Simulation summary

ZrOS (P213)
functional: r2SCAN+rVV10
magnetic moment per atom: 0.00 Bohr magnetons per atom